[MEAM (force field)] orthorhombic Mn2FeNi in Pmm2: incompressibility = 154 GPa